Computed values

Compound & Symmetry & Case & Method & Remark & Result \\
\hline
freestanding (001)-oriented Hf0.5Zr0.5O2 thin film 2 cation layers thick, cut from the ferroelectric orthorhombic Pca2_1 phase & - & polar axis along c, alternating Hf and Zr planes, 2 H2O adsorbed per 26 Å² surface cell on each side & r2SCAN on r2SCAN+rVV10 geometries & the same calculation in r2SCAN+rVV10 missed its lab check; includes the effect of the field from its faces' net charge; it may have no barrier to the lower form; rough, as the bare film leaves this phase; only metastable & energy change from the bare film (per H2O taken up, negative if favorable) -1.218 eV \\
elementary step SiCl3OH* + * → SiCl3* + OH* on tetragonal WSi2(112) with Si termination & - & - & harmonic transition-state theory on RPBE//rev-vdW-DF2 & the saddle is mainly another motion than the bond's breaking; the reactant is unbound in this method, so this means little & log10 of the forward rate constant in s⁻¹ (200 °C) 3.5; log10 of the forward rate constant in s⁻¹ (300 °C) 5.0; log10 of the forward rate constant in s⁻¹ (400 °C) 6.0 \\
a-InGaZnO (In:Ga:Zn = 3:1:1) & - & Zn atom (bonded to 3 O; to 4 O without the defect; 3.50 Å from the defect) at an O vacancy holding one H (charge -1; as H on metal; the missing O was bonded to 2 In and 1 Zn; nearest metals Ga at 1.1 Å, Zn at 1.8 Å, Zn at 2.0 Å, In at 3.3 Å and Zn at 3.4 Å) & LAK on r2SCAN geometries & such values missed their lab check; a learned potential made the glass; it may ionize in a larger cell; metals trap two of the electrons, and in HSE06 such forms are almost never as stable as charge +1 & quadrupole coupling C_Q of ⁶⁷Zn 50.0 MHz \\
Σ15 (5-12)[11-2] symmetric tilt grain boundary in fluorite CoSi2 & - & - & r2SCAN + Landauer transport & this method missed its lab check on pure metals' clean boundaries; a lower structure may exist & specific resistance 1.84 fΩ m²; mean electron reflection probability 59.5 %; Landauer conductance per area 0.3239 ×10¹⁵ S/m² \\
ion-pair production in the gas phase (e + CoH(CO)2 → CO⁺ + CoH(CO)⁻ + e) & - & - & B2GP-PLYP-D3(BJ)//ωB97X-D3(BJ) & not checked against measurements; the double hybrid and the other functionals disagree & thermochemical threshold energy at 0 K 14.59 eV \\
gas-phase DEA channel InH(NH2)2 + e⁻ → InH(NH2) + NH2⁻ & - & - & B2GP-PLYP-D3(BJ)//ωB97X-D3(BJ) & not checked against measurements & thermochemical threshold energy at 0 K 2.50 eV \\
Al_Ni substitution at the CSL Σ9 (221)[1-10] symmetric tilt boundary in NiAl (CsCl structure) & - & substituting on the most open Ni site, one antisite atom per 0.74 nm² & r2SCAN & not checked against measurements & segregation energy from a substitutional site in bulk NiAl (negative if bound) -0.62 eV \\
methyl-terminated amorphous SiO2 with residual OH (2.8 Si-CH3 and 1.4 OH per nm²), a model of SiOCH & - & reaction O-H* + RuCp2 → O-Ru(C5H5)* + CpH (RuCp2 = bis(cyclopentadienyl)ruthenium) at a full inhibitor layer of butylphosphonic acid (bound by BuPO3H2 + OH* → PC4H10O3* + H2O; 0.7 per nm²), A = 1.45 nm², P = 10 Pa & transition-state theory on ωB97M-V//r2SCAN+rVV10 & not checked against measurements; one patch of a glass that a learned potential made; the slab may have a lower form; with estimated vibrations & log10 of the net rate per site in s⁻¹, ignoring competing reactions (150 °C) -26.5; log10 of the net rate per site in s⁻¹, ignoring competing reactions (250 °C) -20.7; log10 of the net rate per site in s⁻¹, ignoring competing reactions (350 °C) -17.2 \\
CH2C(C)CH* dissociation to CHC(C)CH* + H* at the (111) surface of molybdenum & - & - & r2SCAN+rVV10//rev-vdW-DF2 & the same calculation in rev-vdW-DF2 missed its lab check & activation barrier from the adsorbed reactant 0.83 eV \\
Mo((CH3)3CN)2(N(CH3)2)N adsorbed on Mo/N-terminated β-Mo2N(001) & - & - & optB88-vdW//rev-vdW-DF2 & the same calculation in rev-vdW-DF2 missed its lab check; the program warned about an electronic state & formation energy (against Mo(s), CH4(g), NH3(g) and H2(g)) 3.33 eV \\
aqueous oxidation of the Si-Si bond of Si(SiH3)(OH)2-SiH3 (a cluster model of silicon) by peracetic acid with HF & - & extra explicit H2O: 3, etchant: 1 M and preassociated, oxidation: multistep & ωB97M-V/SMD//B3LYP-D4 & this method missed its lab check; the change with temperature is unreliable & Gibbs energy barrier at 80 °C (largest rise from the reactants or any minimum reached first) 91.2 kJ/mol; log10 of the Eyring rate per bond in s⁻¹ (80 °C, 1 mol/L of preassociated etchant) -0.6 \\
a-HfO2 with a surface OH coverage of 6.7 per nm² & - & reaction O-[C4H12NSi]* + Hf(MeCp)2Me2 → O-Hf(MeCp)2Me* + [C4H12NSi]Me (Hf(MeCp)2Me2 = dimethylbis(methylcyclopentadienyl)hafnium) at a full inhibitor layer of bis(dimethylamino)dimethylsilane (bound by SiMe2(NMe2)2 + H* → SiC4H12N* + C2H7N; 1.7 per nm²), less one molecule per cell,, simulation cell cross-section 1.19 nm² & optB88-vdW//r2SCAN+rVV10 & not checked against measurements; one patch of a glass that a learned potential made; other bonds change too & reaction energy (from the separated reactants to the adsorbed products) -1.67 eV; reaction energy (from the separated reactants to the separated products) -0.24 eV \\
aqueous cleavage of the Si-O bond of Si(CH3)3-OSiH3 (a cluster model of a low-k organosilicate) by water (helped by H2PO4⁻) & - & 3 additional explicit water molecules, 1 M etchant, direct pathway without adduct formation & PBE0-D3(BJ)/SMD//B3LYP-D4 & this method missed its lab check; the change with temperature is unreliable & log10 of the Eyring rate per bond in s⁻¹ (80 °C, 1 mol/L of etchant) -7.9; log10 of the Eyring rate per bond in s⁻¹ (160 °C, 1 mol/L of etchant) -5.6 \\
isolated Tc⁰–Tl⁰ atom pair & - & lowest electronic state found, relative to the separated-atom limit & scalar-relativistic Hartree-Fock & not checked against measurements; lacks spin-orbit coupling, which matters here & interaction energy (1.1 Å apart) 188.4 eV; interaction energy (1.2 Å apart) 126.3 eV; interaction energy (1.3 Å apart) 86.47 eV; interaction energy (1.4 Å apart) 59.89 eV; interaction energy (1.5 Å apart) 41.66 eV; interaction energy (1.6 Å apart) 28.76 eV \\
substrate-free ZrO2 film 8 cation layers thick, cut parallel to the (112) plane of the tetragonal P42/nmc crystal & - & indices referred to a 3.6 × 3.6 × 5.2 Å cell, 3 O adsorbed as peroxide per 37 Å² surface cell on each side & PBEsol on r2SCAN+rVV10 geometries & not checked against measurements & surface energy (mean of both faces, relative to the crystal and free O2 at 0 K) 1.8 J/m2; energy relative to the bulk monoclinic (P21/c) phase and free O2 at 0 K 606.4 meV per cation; energy of the crystal that it was cut from relative to the bulk monoclinic (P21/c) phase 78.7 meV per cation; energy change from the bare film (per O added as a peroxide, taking up O2, negative if favorable) 0.184 eV; magnitude of the difference between its faces' vacuum levels 0.00 eV \\
gas-phase NH3 activation by CuI through oxidative addition to yield CuH(NH2)I & - & - & ωB97M-V//ωB97X-D3(BJ) & this method missed its lab check on transition metals' reaction enthalpies; a species has a lower, rearranged form; a species is a high-lying triplet, not what would really form & reaction enthalpy at 298 K 223.7 kJ/mol; Gibbs energy of reaction at 100 °C and 1 bar 263.6 kJ/mol; Gibbs energy of reaction at 200 °C and 1 bar 274.2 kJ/mol; Gibbs energy of reaction at 300 °C and 1 bar 284.6 kJ/mol; Gibbs energy of reaction at 400 °C and 1 bar 294.7 kJ/mol \\
amorphous Al2O3 with 7.2 OH per nm² & - & HfCl4 adsorbed on a full inhibitor layer of aniline (bound by aniline + OH* → C6H6N* + H2O; 4.5 per nm²), 1.11 nm² cell & HSE06-D3(BJ)//r2SCAN+rVV10 & not checked against measurements; one patch of a glass that a learned potential made; the slab has a lower form & molecular adsorption energy (negative if bound) -0.44 eV \\
the gas-phase reaction WCp2H2 + NH3 → WCp2H(NH2) + H2 & - & - & CCSD(T)//PBE0-D3(BJ) & not checked against measurements; the barrier from the reactants' complex may be much higher & activation enthalpy at 298 K (one step, from separated reactants) 247.3 kJ/mol \\
a-TiO2 with a surface OH coverage of 4.1 per nm² & - & reaction O-H* + MoO2Cl2 → O-MoO2Cl* + HCl at a full inhibitor layer of trimethoxy(propyl)silane (bound by Si(nPr)(OMe)3 + H* → SiC5H13O2* + CH4O; 2.0 per nm²), A = 1.46 nm², P = 10 Pa & transition-state theory on ωB97M-V//r2SCAN+rVV10 & not checked against measurements; from a constrained structure, not a true saddle; one patch of a glass that a learned potential made; the products lie above the transition state; with estimated vibrations & log10 of the net rate per site in s⁻¹, ignoring competing reactions (250 °C) 4.1; log10 of the net rate per site in s⁻¹, ignoring competing reactions (400 °C) 3.4; log10 of the net rate per site in s⁻¹, ignoring competing reactions (550 °C) 2.7 \\
beta-silicon nitride & - & Si interstitial, charge -3, spin 1/2, about C3h symmetry, nucleus: Si with 3 Si at 2.34 Å, part of the defect and with the most spin & PBEsol on HSE06 geometries & - & net spin on the atom (in its Voronoi cell) 0.607 electrons \\
near-interfacial V_O with a neighboring 2 O → 2 N substitution in the a-SiO2/a-InGaZnO4 stack (model 2) & - & 1.2 Å from interface 1 on the amorphous InGaZnO4 side & HSE06 & one site in one model; this method missed its lab check & isotropic N-14 hyperfine coupling of the atom with the most spin (charge state +2) 15.8 MHz \\
hafnium diboride (HfB2) & P6/mmm & Ru dissolved, chemical-potential range limited by precipitation of the pure elements or by vacancies forming spontaneously, without other compounds as competing phases & RPBE on r2SCAN geometries & not checked against measurements; may not be converged with the cell's size; this route is in doubt & equilibrium activation energy of diffusion as an interstitial, from its most stable site (Hf-rich) 7.50 eV; equilibrium activation energy of diffusion as an interstitial, from its most stable site (B-rich) 10.43 eV \\
CH3I adsorbed on Al-terminated Al3Ti(110) & - & - & detailed balance with unit sticking on optB88-vdW//rev-vdW-DF2 & the same calculation in rev-vdW-DF2 missed its lab check on binding energies & log10 of the desorption rate constant in s⁻¹ (200 °C) 10.3; log10 of the desorption rate constant in s⁻¹ (300 °C) 11.0; log10 of the desorption rate constant in s⁻¹ (400 °C) 11.5 \\
atomic fluorine on the bare RuAl(110) surface & - & adsorbate density 1.00 nm^-2 & vdW-DF2 & the same calculation in r2SCAN+rVV10 missed its lab check & adsorption energy (negative if bound) -4.65 eV; adsorption energy (against half a free F2 molecule) -3.74 eV \\